DFT results

Formula; Symmetry; Functional; Result; experiment
C8H7N3O3; Cc; r2SCAN+rVV10 shifted to the HSE06 gap; "index of refraction for b-polarized light (589 nm) 1.98; refractive index at 589 nm nearly parallel to a* 2.00; principal refractive index at 589 nm (axis inclined 3° to c) 2.40"; -
CrTiTaO6; P42nm; r2SCAN+U shifted to the HSE06 gap; "ordinary-ray index of refraction at a wavelength of 589 nm 2.31; refractive index along the c axis at 589 nm 2.46"; -
CuGa2GeO6; P1; r2SCAN shifted to the HSE06 gap; "n (λ = 589 nm, E at 62° to a) 1.89; principal refractive index at 589 nm (axis inclined 8° to c) 1.96; n (λ = 589 nm, E at 29° to a) 1.99"; -
In3AsTeSe2; Cm; r2SCAN+rVV10 shifted to the HSE06 gap; "index of refraction for b-polarized light (589 nm) 3.18; principal refractive index at 589 nm (axis inclined 25° to c) 3.23; n (λ = 589 nm, E at 35° to a) 3.34"; -
Ba3LaScS6; R-3c; r2SCAN+rVV10 shifted to the HSE06 gap; "ordinary-ray index of refraction at a wavelength of 589 nm 2.42; refractive index along the c axis at 589 nm 2.56"; -
Ag3CuIn4Te8; P-4; r2SCAN+rVV10 shifted to the HSE06 gap; "ordinary-ray index of refraction at a wavelength of 589 nm 3.79; refractive index along the c axis at 589 nm 3.73"; -
Na2InMoF8; Cmmm; r2SCAN+U shifted to the HSE06 gap; "refractive index for 589 nm light polarised parallel to the a-axis 1.52; index of refraction for b-polarized light (589 nm) 1.47; refractive index along the c axis at 589 nm 1.52"; -
PH4Br; P4/nmm; r2SCAN+rVV10 shifted to the HSE06 gap; "ordinary-ray index of refraction at a wavelength of 589 nm 1.96; refractive index along the c axis at 589 nm 2.00"; -
Ba2CoCl6; P21/c; r2SCAN+U+rVV10 shifted to the HSE06 gap; "principal refractive index at 589 nm (axis inclined 22° to c) 1.83; n (λ = 589 nm, E at 57° to a) 1.84; index of refraction for b-polarized light (589 nm) 1.84"; -
HfGeSe4; Cmc21; r2SCAN+rVV10 shifted to the HSE06 gap; "refractive index for 589 nm light polarised parallel to the a-axis 3.68; index of refraction for b-polarized light (589 nm) 3.05; refractive index along the c axis at 589 nm 3.59"; -
C14H12CoN4; C2/c; r2SCAN+rVV10 shifted to the HSE06 gap; "index of refraction for b-polarized light (589 nm) 1.54; refractive index along the c axis at 589 nm 1.79; refractive index for 589 nm light polarised parallel to the a-axis 1.97"; -
Rb2NiPt2O6; C2/m; r2SCAN+U shifted to the HSE06 gap; "refractive index along c* at a wavelength of 589 nm 2.00; refractive index for 589 nm light polarised parallel to the a-axis 2.33; index of refraction for b-polarized light (589 nm) 2.33"; -
C40H24F4N2O8Rh2; P-1; r2SCAN+rVV10 shifted to the HSE06 gap; "n (λ = 589 nm, E at 35° to b) 1.71; principal refractive index at 589 nm (axis inclined 25° to c) 1.92; n (λ = 589 nm, E at 3° to a) 3.40"; -
LiYF4; I41/a; r2SCAN shifted to the HSE06 gap; "ordinary-ray index of refraction at a wavelength of 589 nm 1.48; refractive index along the c axis at 589 nm 1.50"; refractive index = 1.454 (at 633 nm, in the basal plane), refractive index = 1.4704 (single crystal, at 1053 nm, along c, 300 K)
Pb3P6O6N8; P-3; r2SCAN shifted to the HSE06 gap; "ordinary-ray index of refraction at a wavelength of 589 nm 2.12; refractive index along the c axis at 589 nm 2.15"; -
AgMn5Br12; C2/m; r2SCAN+U+rVV10 shifted to the HSE06 gap; "n (λ = 589 nm, E at 24° to a) 1.67; index of refraction for b-polarized light (589 nm) 1.83; principal refractive index at 589 nm (axis inclined 33° to c) 1.95"; -